LaB2C2 [P4/mbm]; MACE-MPA-0 (machine-learned potential); formation energy from the elements: -0.50 eV atom⁻¹
BaAu2Ni [R-3m]; DFT-PBEsol; formation energy from the elements: -0.33 eV atom⁻¹
AgCuCdGeS4 [I-4]; PET-MAD-S 1.6 (machine-learned potential); formation energy from the elements: -0.50 eV atom⁻¹
NbMoN2 [Pmc21]; MS1 (remark: doubtful: it includes the strain energy of another functional's geometry); formation energy from the elements: -0.69 eV atom⁻¹
AuCu2SiS4 [I-42m]; PET-MAD-S 1.6 (machine-learned potential); formation energy from the elements: -0.43 eV atom⁻¹
Rb2PdHg2Cl8 [C2/m]; mBEEF; formation energy from the elements: -1.26 eV atom⁻¹
BaSbO3 [R-3]; vdW-DF2; formation energy from the elements: -2.29 eV atom⁻¹
CaCu2O4 [I41/a]; DFT-PBEsol; formation energy from the elements: -1.37 eV atom⁻¹
Ta2Pt2In [I4/mmm]; PET-OMAD-S (machine-learned potential); formation energy from the elements: -0.43 eV atom⁻¹
Ti3Mo [Cmcm]; DFT-PBEsol; formation energy from the elements: -0.04 eV atom⁻¹
YHfIrZn [F-43m]; DFT-r2SCAN; formation energy from the elements: -0.57 eV atom⁻¹
W2ReS5Te [Cm]; HSE06+D3(BJ) (remark: doubtful: it includes the strain energy of another functional's geometry); formation energy from the elements: -0.63 eV atom⁻¹
Al3N2P [P3m1]; DFT (LDA) (remark: doubtful: it includes the strain energy of another functional's geometry); formation energy from the elements: -1.07 eV atom⁻¹
HfTiNbC3 [I4mm]; SevenNet-l3i5 (machine-learned potential); formation energy from the elements: -0.81 eV atom⁻¹
Ti3Zn [P63/mmc]; DFT (LDA) (remark: doubtful: it includes the strain energy of another functional's geometry); formation energy from the elements: -0.09 eV atom⁻¹
AgZnSn [P63mc]; DFT-PBEsol; formation energy from the elements: 0.13 eV atom⁻¹
L12 VPd3; DFT-r2SCAN (remark: not the ground state); formation energy from the elements: -0.27 eV atom⁻¹
CuAgHgSiTe4 [I-4]; WC (remark: doubtful: it includes the strain energy of another functional's geometry); formation energy from the elements: -0.04 eV atom⁻¹
AuLi [Pmma]; PBEsol+D3(BJ) (remark: doubtful); formation energy from the elements: -0.54 eV atom⁻¹
TaMoAs2 [Imm2]; PET-OMAD-S (machine-learned potential); formation energy from the elements: -0.43 eV atom⁻¹
Pb4SSeTe2 [R-3m]; DFT-PBEsol; formation energy from the elements: -0.45 eV atom⁻¹
Ga5N3PAs [Imm2]; vdW-DF-cx (remark: doubtful: it includes the strain energy of another functional's geometry); formation energy from the elements: -0.36 eV atom⁻¹
Mg7S3SeTe3 [R3m]; DFT-PBEsol; formation energy from the elements: -1.08 eV atom⁻¹
KClF2 [P63/mmc]; PET-MAD-S 1.6 (machine-learned potential); formation energy from the elements: -1.81 eV atom⁻¹
SrAuZnGa2 [I-4m2]; r2SCAN+SOC; formation energy from the elements: -0.52 eV atom⁻¹
LiCuGa2Se4 [I-42m]; DFT (LDA); formation energy from the elements: -0.66 eV atom⁻¹
Mg3Te2Cl2 [I213]; PET-MAD-S 1.6 (machine-learned potential); formation energy from the elements: -1.43 eV atom⁻¹
Ca6MgCd3Al2 [I4mm]; LAK (remark: doubtful: it includes the strain energy of another functional's geometry); formation energy from the elements: -0.23 eV atom⁻¹
ordered Cs0.75K0.25Au [Pm-3m]; DFT-HSE06; formation energy from the elements: -0.23 eV atom⁻¹
Ti2RuPtGa2 [P-6m2]; r2SCAN+SOC; formation energy from the elements: -0.71 eV atom⁻¹
PbHg3Te4 [P-43m]; SG4; formation energy from the elements: -0.06 eV atom⁻¹
Li2PtSn [F-43m]; DFT-PBEsol; formation energy from the elements: -0.66 eV atom⁻¹